DFT results

PBE+D3(BJ) gives SbTaCl8 (space group Cmmm) a distance from tantalum to the furthest atom in its first coordination sphere of 2.392 Å.
PBEsol predicts that orthorhombic ordered TaAs0.5P0.5 (space group Imm2) ((100) biaxial strain, ε = +1.6%) has a distance from tantalum to the furthest atom in its first coordination sphere of 2.624 Å and an out-of-plane strain normal to (100) of -1.317 %.